Task: estimate the r²SCAN+rVV10 result for monoclinic (P21/c) HfO2 with Tb on 18.8% of the cation sites and compensating vacancies on 4.69% of the O sites (stress-free, one quasi-random Hf26Tb6O61 cell).
Answer: mean Born effective charge of Tb 3.92 e, mean Born effective charge of Hf 5.04 e and mean Born effective charge of O -2.54 e